First-principles data

Crystal  Symmetry  System  Theory  Calculated energy gap [eV]
tetragonal lanthanum rhodium arsenide LaRhAs  I41md, no. 109  -2.25% (001) biaxial strain, out-of-plane dimension fixed  HSE06  0.0